{"formula": "orthorhombic TlH2AsO4", "sg": "Fdd2, No. 43", "xc": "r2SCAN shifted to the HSE06 gap", "refractive index at 589 nm (along a)": 1.79, "refractive index at 589 nm (along b)": 1.83, "refractive index at 589 nm (along c)": 1.79}
{"formula": "monoclinic AgHf(BO3)2", "sg": "C2/c, No. 15", "xc": "HSE06", "calculated least direct gap [eV]": 1.89, "calculated band gap with spin-orbit coupling [eV]": 1.81}
{"formula": "monoclinic YbO(OH)", "xc": "r2SCAN", "bulk modulus [GPa]": 122}
{"formula": "Ta4ZnGa", "sg": "P4/mcc", "xc": "r2SCAN", "shear modulus [GPa]": 128, "Young's modulus [GPa]": 316, "Poisson ratio": 0.24, "density [g/cm³]": 14.3, "hydrostatic bulk modulus [GPa]": 202, "universal anisotropy index": 0.19}
{"formula": "monoclinic C12H2F8N2", "sg": "P21/c, No. 14", "xc": "HSE06", "calculated band gap [eV]": 2.8}
{"formula": "tetragonal PdCu6Ag", "sg": "P4/mmm, No. 123", "xc": "r2SCAN", "energy of formation [eV/atom]": 0.0}
{"formula": "tetragonal PaOTe", "sg": "P4/nmm, No. 129", "xc": "r2SCAN+rVV10", "interband ε2 (0.5 eV)": 26, "interband ε2 (0.75 eV)": 11, "interband ε2 (1 eV)": 5.2, "interband ε2 (1.25 eV)": 4.6, "interband ε2 (1.5 eV)": 5.7, "interband ε2 (2 eV)": 6.4}
{"formula": "tetragonal UNp4S10", "sg": "I4/m, No. 87", "xc": "r2SCAN", "volume [Å³/atom]": 23}
{"formula": "monoclinic YbBeF4", "sg": "P21/c, No. 14", "xc": "r2SCAN", "shear modulus [GPa]": 34.3, "Young's modulus [GPa]": 89.7, "Poisson ratio": 0.31, "density [g/cm³]": 6.12, "hydrostatic bulk modulus [GPa]": 77.5, "universal anisotropy index": 0.62}
{"formula": "monoclinic Cs2KLaCl6", "sg": "P21/c, No. 14", "xc": "r2SCAN+rVV10", "nearest neighbours (La–Cl) [Å]": 2.77, "nearest neighbours (K–Cl) [Å]": 3.01, "nearest neighbours (Cs–Cl) [Å]": 3.46}
{"formula": "orthorhombic La2YAl3", "sg": "Cmmm, No. 65", "xc": "r2SCAN", "electrons per atom (filled shells, Al 3p)": 2.0, "band centre from the Fermi level (filled shells, Al 3p) [eV]": -1.76}
{"formula": "orthorhombic Fr2PdO2", "sg": "Immm, No. 71", "xc": "r2SCAN", "energy of formation [eV/atom]": -0.9}